DFT results

At the r²SCAN + SOC level, mobile holes (h⁺) in Cu2InAlSeS3 [P1, no. 1] (remark: The undoped crystal's own electrons and holes change the coefficient by 10 μV/K or more up to 10¹⁸ per cm³ at 900 K, and the second set's often at heavier doping and lower temperature too. Those values hang on the gap, and on giving electrons and holes the same relaxation time. r2SCAN usually makes a gap too narrow. HSE06 gives these bands a gap of 1.87 eV) shows a thermoelectric power (TEP) at 300 K with doping of 1e+18 per cubic centimetre of 575 μV/K, a thermoelectric power (TEP) at 300 K with doping of 1e+19 per cubic centimetre of 379 μV/K, a thermoelectric power (TEP) at 300 K with doping of 1e+20 per cubic centimetre of 203 μV/K and a thermoelectric power (TEP) at 300 K with doping of 1e+21 per cubic centimetre of 98 μV/K.
According to r2SCAN, BaCu2SiSeS3 [P1, no. 1] has an average second-order on-site IFC of Ba atoms of 63 N/m, an average second-order on-site IFC of Cu atoms of 69 N/m, an average second-order on-site IFC of Si atoms of 276 N/m, an average second-order on-site IFC of Se atoms of 131 N/m and an average second-order on-site IFC of S atoms of 151 N/m.
According to r2SCAN, AgGaCr4Se8 [F-43m, no. 216] has an E_f of -0.8 eV/atom.
According to r²SCAN + SOC, Sr2Ca3P4 [P21/c, no. 14] (remark: The undoped crystal's own electrons and holes change the coefficient by 10 μV/K or more up to 10¹⁹ per cm³ at 900 K, and the second set's often at heavier doping and lower temperature too. Those values hang on the gap, and on giving electrons and holes the same relaxation time. r2SCAN usually makes a gap too narrow. HSE06 gives these bands a gap of 1.53 eV) has an undoped Seebeck coefficient at 600 K in the density-of-states scattering model of 247 μV/K and an undoped Seebeck coefficient at 900 K in the density-of-states scattering model of -77 μV/K.
According to r2SCAN, Ba3Al2Si2 [Immm, no. 71] has an energy below which phonons contribute half of the electrical resistivity at 77 K of 11 meV.
At the r2SCAN level, shirokshinite (KNaMg2Si4O10F2) (temp. 600 K) shows a median mean free path (MFP) of heat-conducting phonons of 3.7 nm, a median group velocity v_g of the heat carriers of 3.9 km s⁻¹ and a median phonon lifetime (heat-carrying modes) of 0.86 ps.
According to r²SCAN+U, MnGeTeO6 [P-31c] (at 600 K) has a phonon thermal conductivity (κ_ph) of 5.0 W m⁻¹ K⁻¹, an isotopically pure κ_ph of 5.0 W m⁻¹ K⁻¹, a lattice thermal conductivity at a grain size of 100 nm of 3.9 W m⁻¹ K⁻¹, a thermal diffusivity due to phonons of 1.5 mm²/s, a C_V per unit volume of 3.32 MJ/(m³ K) and a heat-capacity-weighted anharmonic phonon linewidth as a percentage of frequency of 2.8.
According to r²SCAN+rVV10, C12H12Ag2N8Zn [P-421c, no. 114] has a mean phonon frequency ⟨ω⟩ for Ag atoms of 118 cm^-1, a mean phonon frequency ⟨ω⟩ for Zn atoms of 200 cm^-1, a mean phonon frequency ⟨ω⟩ for C atoms of 856 cm^-1, a mean phonon frequency ⟨ω⟩ for N atoms of 733 cm^-1 and a mean phonon frequency ⟨ω⟩ for H atoms of 1639 cm^-1.